- zincblende NTc: AM05 density of states within about 0.2 eV of the Fermi level 0.637 states/eV per atom, mean Fermi velocity 2.477 10⁵ m/s
- tetragonal lanthanum tungsten oxide La2WO6 in I-42m, -2% (001) biaxial strain: DFT (PBEsol) strain normal to the (001) plane 2.037 %